DFT results

Task: estimate the r²SCAN result for CaMoO4 (calcium molybdenum oxide) [Cmcm].
Answer: density 3.36 g/cm³, energy above competing phases 68 meV/atom and cohesive energy 5.87 eV/atom
Experimentally, CaMoO4 (powellite, I41/a) has a density of 4.26 g/cm³.

Task: estimate the r²SCAN result for K5Th2F13 (potassium thorium fluoride) [Amm2].
Answer: volume 16.3 Å³/atom